formula	symmetry	case	theory	remark	result
the gas-phase dissociation SnCl3(OSiH3) → SnCl3 + SiH3O	-	-	PBE0-D3(BJ)//ωB97X-D3(BJ)	not checked against measurements	bond dissociation energy at 0 K 3.59 eV
gas-phase dissociative electron attachment e⁻ + SiMe(OMe) → SiMe⁻ + OCH3	-	-	PBE0-D3(BJ)//ωB97X-D3(BJ)	not checked against measurements	reaction threshold energy from thermochemistry at 0 K 3.57 eV
Σ9 (221)[1-10] symmetric tilt grain boundary in rock-salt TaC	-	-	LAK + Landauer transport	the same calculation in r2SCAN missed its lab check on pure metals' clean boundaries	RA product 1.35 fΩ m²; ⟨R⟩, average electron reflection probability 60.3 %; Landauer conductance per unit cross-sectional area 0.4468 ×10¹⁵ S/m²
dissociative electron ionisation of an isolated GaClI molecule giving neutral GaI, Cl⁺ and 2 outgoing electrons	-	-	PBE0-D3(BJ)//ωB97X-D3(BJ)	not checked against measurements	reaction threshold energy from thermochemistry at 0 K 15.25 eV
H* + TiCl₄* → HCl* + TiCl₃* on Al-terminated Al₃Ti(110)	-	-	optB88-vdW//rev-vdW-DF2	this method puts whole depositions too far uphill	surface reaction energy ΔE, each adsorbate in its own cell 1.76 eV
bare Ir(111)	-	Si atom (in Cl2Si; bonded to 2 Cl, and to 3 Ir of the surface) of reacted Si2Cl6 (split into Cl2Si (on Ir), Cl3Si (on Ir) and Cl (on Ir)), coverage 0.98 per nm²	PBEsol ΔSCF on r2SCAN+rVV10 geometries	its lab check passed, but had no case like this; other products may be lower	EB(Si 2p3/2) (EF = 0, calibrated to one experimental line) 100.50 eV
the gas-phase reaction Cu(P(CH3)3)(acac) → Cu(acac) + P(CH3)3	-	acac: acetylacetonate	rev-vdW-DF2//PBE0-D3(BJ)	not checked against measurements	reaction enthalpy at 298 K 175.6 kJ mol⁻¹
amorphous SiO2 with 4.1 OH per nm²	-	bis(cyclopentadienyl)dimethylhafnium adsorbed on a full inhibitor layer of bis(dimethylamino)dimethylsilane (bound by SiMe2(NMe2)2 + H* → SiC4H12N* + C2H7N; 2.1 per nm²), 1.45 nm² cell, gas at 10 Pa	transition-state theory on rev-vdW-DF2//r2SCAN+rVV10	not checked against measurements; one patch of a glass that a learned potential made; the slab has a lower form; with estimated vibrations	log10(θ) at adsorption-desorption equilibrium for the intact molecule, 250 °C, reactions ignored -7.2
indium zinc oxide (amorphous, 5 In per 1 Zn)	-	O atom (bonded to 3 In and 1 Zn; 3.19 Å from the defect) at interstitial H (charge -1; as a hydroxyl; nearest metals Zn at 2.1 Å, In at 2.5 Å, In at 2.5 Å, In at 2.6 Å and In at 3.2 Å)	r2SCAN	such values missed their lab check; a learned potential made the glass; it may ionize in a larger cell; metals trap two of the electrons, and in HSE06 such forms are almost never as stable as charge +1	NQCC C_Q for ¹⁷O -1.85 MHz; electric-field-gradient (EFG) asymmetry η 0.52
the reaction cyclo[C(CHCH3)CHCHCHCH]* → cyclo[C(CHCH2)CHCHCHCH]* + H* on Ru(10-11)	-	-	harmonic transition-state theory on optB88-vdW//rev-vdW-DF2	the same calculation in rev-vdW-DF2 missed its lab check on barriers	200 °C forward rate constant, log10(k/s⁻¹) 9.7; 300 °C forward rate constant, log10(k/s⁻¹) 10.3; 400 °C forward rate constant, log10(k/s⁻¹) 10.7; log10 of the reverse rate constant in s⁻¹ at 300 °C, per site at unit coverages 6.1; log10 γ at 300 °C, γ = reaction probability per gas-surface collision 0.0
Sr-doped polar orthorhombic Hf₀.₅Zr₀.₅O₂ (Pca2₁) with Sr on 3.12% of cation sites and charge-compensating vacancies on 1.56% of O sites	-	(001) film, in-plane biaxial strain +3%, a single quasi-random Zr₁₆Hf₁₅SrO₆₃ configuration	PBEsol	not checked against measurements	mean static relative permittivity at constant strain 29.5; εzz^S (static, z along the film normal) 30.7; one third of the trace of the optical dielectric tensor 5.24; long-axis (a) static dielectric constant, strain-clamped 23.3; clamped static relative permittivity along b 34.7; static dielectric constant along the polar c axis at fixed strain 30.7
indium gallium zinc oxide (InGaZnO₄)	P2/m	Li on the Zn site, ordered-cation model, N↑ − N↓ equivalent to 2 μB at q = +1 and 1 μB at q = 0	HSE06	such energies were too low in their lab check	photon energy of vertical emission on electron capture at charge +1, if radiative 1.64 eV; E_abs for hole photoemission to the valence band from q = +1 (vertical) 1.38 eV